DFT results

rutile HfO2, (001) slab, 6.4 Å thick by SevenNet-l3i5 (machine-learned potential) -> E_surf 1.51 J m-2
CuAlTe2 (No. 122), (110) slab, 6.4 Å thick by PBE+D3(BJ) (remark: doubtful: it includes the strain energy of another functional's geometry) -> E_surf 0.51 J m-2
HfTi3N4 (No. 123), (110) slab, 6.5 Å thick by DFT-PBE -> E_surf 1.24 J m-2
ZrMoN2 (No. 187), (11-20) slab, 5.9 Å thick by DFT (LDA) (remark: doubtful: it includes the strain energy of another functional's geometry) -> E_surf 2.56 J m-2